Simulation summary

compound; case; theory; shortest Cl–Si bond length at the defect [angstrom]
4H-silicon carbide; Cl on the C site complexed with Ga on the Si site, 4H polytype, charge state -1, C1 symmetry, close to Cs; PBEsol at r²SCAN's lattice; 2.192